First-principles data

a cell of 16 MgO formula units in the NaCl structure with 2 Be substituting for Mg (one quasi-random cell, (111) film clamped to the lattice of VN, space group P1) was studied in HSE06 on r²SCAN+rVV10 geometries (remark: not checked against measurements), where its calculated band gap equals 6.7 eV.

Within PBE0-D3(BJ)/SMD//B3LYP-D4 with 12 explicit outer waters, the aqueous equilibrium [Al(H2O)6]³⁺ + C2H4NO2⁻ ⇌ [Al(C2H4NO2)(H2O)4]²⁺ + 2 H2O (ligand, in any protonation state: acetohydroxamate) (remark: the same calculation in ωB97M-V/SMD missed its lab check; the method's mean absolute error on like measurements is 2.2 log units) is found to have a log10 of the association constant at 25 °C of 10.3.

polar Pca2₁ HfO$_{2}$ containing Sr on 3.12% of cation sites together with compensating O-site vacancies on 1.56% of O sites ((001) film at -2% biaxial strain, one quasi-random Hf31SrO63 cell) was studied in r²SCAN+rVV10, where its mass density equals 10.596 g/cm³ and its ω$_{eff}$ of the polar phonons equals 324 1/cm.

A Ga atom (bonded to 4 O; 3.40 Å from the defect) at interstitial H (charge +1; as a hydroxyl; nearest metals Ga at 2.5 Å, Zn at 2.5 Å, Ga at 2.7 Å, Ga at 3.4 Å and In at 3.4 Å) in a-InGaZnO$_{4}$ (cooling rate 270 K/ps) was studied in r2SCAN (remark: such values missed their lab check; a learned potential made the glass), where its nuclear quadrupole coupling constant C_Q of ⁷¹Ga equals -19.7 MHz and its η$_{Q}$ equals 0.31.